{"compound": "m-HfO2", "system": "interstitial W atom, net spin 0 μB at charge +2 and 1 μB at charge +1", "method": "DFT (r2SCAN)", "remark": "the host also self-traps holes; such values missed their lab check", "emission FWHM at 0 K for hole capture in charge state +1 [eV]": 0.39}
{"compound": "α-Al2O3", "space_group": "R-3c, No. 167", "system": "O vacancy defect complexed with substitutional C on the O site, net spin 1 μB at charge -1 and 0 μB at charge -2, in a metastable form at charge -1", "method": "HISS", "remark": "such values missed their lab check", "spectral width of the emission at T = 0 K (e⁻ capture, initial q = -1) [eV]": 0.76, "emission FWHM at 0 K for hole capture in charge state -2 [eV]": 0.72}
{"compound": "wurtzite GaN", "space_group": "P63mc, No. 186", "system": "interstitial H atom complexed with substitutional Sn on the Ga site, net spin 1 μB at charge +1 and 0 μB at charge 0, in a metastable form at charge +1", "method": "DFT (r2SCAN)", "remark": "one charge is never the lowest (negative U); such values missed their lab check", "spectral width of the emission at T = 0 K (e⁻ capture, initial q = +1) [eV]": 0.53}
{"compound": "diamond cubic Si", "space_group": "Fd-3m, No. 227", "system": "Si self-interstitial complexed with a substitutional Pt atom, net spin 1 μB at charge +1 and 0 μB at charge 0", "method": "HISS", "remark": "it has rearranged away from the named sites; such values missed their lab check", "spectral width of the emission at T = 0 K (e⁻ capture, initial q = +1) [eV]": 0.13}
{"compound": "β-Ga2O3", "space_group": "C2/m, No. 12", "system": "O vacancy defect complexed with substitutional N on the O site, on the O site with 3 Ga neighbours at a mean 1.91 Å and the O site with 4 Ga neighbours at a mean 2.01 Å, net spin 0 μB at charge +1 and 1 μB at charge 0, in a metastable form at charge +1", "method": "DD-r2SCAN", "remark": "one charge is never the lowest (negative U); one vibration describes it poorly; the host also self-traps holes; such values missed their lab check", "emission FWHM at 0 K for hole capture in charge state 0 [eV]": 0.49}
{"compound": "4H-CSi", "system": "C vacancy defect complexed with substitutional S on the C site, on the hexagonal site of C and the quasi-cubic site of C, net spin 1 μB at charge +3 and 0 μB at charge +2", "method": "DD-r2SCAN", "remark": "the pair isn't bound at some charges; such values missed their lab check", "spectral width of the emission at T = 0 K (e⁻ capture, initial q = +3) [eV]": 0.42}
{"compound": "cubic diamond (C)", "system": "substitutional N atom, net spin 1 μB at charge 0 and 0 μB at charge -1", "method": "DD-r2SCAN", "remark": "such values missed their lab check", "emission FWHM at 0 K for hole capture in charge state -1 [eV]": 0.38}
{"compound": "cubic AsGa", "system": "substitutional Zr on the Ga site, net spin 0 μB at charge +1 and 1 μB at charge 0", "method": "DD-r2SCAN", "remark": "such values missed their lab check", "spectral width of the emission at T = 0 K (e⁻ capture, initial q = +1) [eV]": 0.10, "emission FWHM at 0 K for hole capture in charge state 0 [eV]": 0.10}
{"compound": "monoclinic O2Zr", "system": "Zr self-interstitial, net spin 0 μB at charge 0 and 1 μB at charge -1, in a metastable form at charge 0", "method": "hybrid DFT (HSE06)", "remark": "one vibration describes it poorly; the host also self-traps holes; such values missed their lab check", "emission FWHM at 0 K for hole capture in charge state -1 [eV]": 0.38}
{"compound": "HfZrO4", "space_group": "Pc", "system": "Sc on Hf's site next to a vacancy of O, on the O site with 2 Hf + 1 Zr neighbours at a mean 2.11 Å, net spin 1 μB at charge 0 and 0 μB at charge -1, in a metastable form at charge -1", "method": "DD-r2SCAN", "remark": "the host also self-traps holes; such values missed their lab check", "emission FWHM at 0 K for hole capture in charge state -1 [eV]": 0.50}